Within r²SCAN, P substituting for Ru at the Σ9 (221)[1-10] symmetric tilt grain boundary in CsCl-type RuAl (1.25 solute atoms per nm²) is found to have a closest P-Ru approach of 2.31 Å, a closest P-Al approach of 2.38 Å, a Bader-analysis charge state of the phosphorus solute (negative = electrons gained) of -0.85 e and a Δδ$_{n}$ (normal expansion, relative to clean GB) of 0.02 Å.